Formula & Case & Theory & Remark & Result \\
\hline
(110)-oriented germanium in which every top surface atom carries one H atom & etch step Cl2(g) → Cl (on a further Ge) + Cl (on the site's own Ge), with the surface's Ge-Ge and Ge-Ge parted, and Ge-H formed (the first reaction of Cl2 near the Ge-Ge chain bond of (*Ge)(*GeH)2GeH), 1.36 nm² slab model & r2SCAN+rVV10 & - & zero-point correction to the activation barrier (from the adsorbed state) -0.03 eV; zero-point correction to the transition-state energy (relative to the separated reactants) -0.03 eV; zero-point correction to the adsorption energy before reaction 0 eV; zero-point correction to the reaction energy (from the separated reactants to the product) 0.00 eV \\
α-cristobalite SiO2(101) with 4.9 single silanols per nm² & reaction Y-O-H* + Sn(NMe2)4 → Y-O-Sn(NMe2)3* + HNMe2 (next cycle's ligand exchange; following O-H* + YCp3 → O-Y(C5H5)2* + CpH and then O-Y(C5H5)2* + H2O → O-Y(C5H5)(OH)* + CpH and then O-Y(C5H5)(OH)* + H2O → O-Y(OH)2* + CpH; the grafted Y is bonded to three O and one OH of the surface), 1.63 nm² cell & r2SCAN+rVV10 & a surface group had already gained or lost an atom, unlike in the equation; the starting fragment isn't quite the equation's & zero-point correction to the activation barrier (from the adsorbed state) -0.09 eV; zero-point correction to the transition-state energy (relative to the separated reactants) -0.04 eV; zero-point correction to the adsorption energy before reaction 0.05 eV; zero-point correction to the reaction energy (from the separated reactants to the separated products) 0.08 eV \\
Cl-terminated m-HfO$_{2}$($\bar{1}$11) (9.2 Cl nm⁻²) & ligand transfer Cl* + Hdmae → dmae* + HCl (dmae = 2-dimethylaminoethoxide), which hands dmae to a top Hf atom (originally bonded to 4 O and 3 Cl), A = 1.31 nm² per surface cell & r2SCAN+rVV10 & includes the strain of a crowded layer & zero-point correction to the activation barrier (from the adsorbed state) -0.16 eV; zero-point correction to the transition-state energy (relative to the separated reactants) -0.09 eV; zero-point correction to the adsorption energy before reaction 0.07 eV \\